The reaction Si-Si + HF → Si-F + H-Si of one molecule with one Si-Si bond in hydrogenated amorphous SiC with 42 atomic percent hydrogen (simulated as Si$_{40}$C$_{44}$H$_{60}$) (one representative reaction site, Si(a)–Si(b) = 2.4 Å, attacked Si(a) bonded to 1 H, 1 C, 2 Si, leaving Si(b) bonded to 3 C, 1 Si, ∠Si(a)–Si(b)–X = 89°, 111°, 119°) was studied in r2SCAN+rVV10 (remark: this method missed its lab check on reaction energies; the glass is a bond-switching model), where its E(product) − E(empty glass) − E(free molecule) equals -0.38 eV.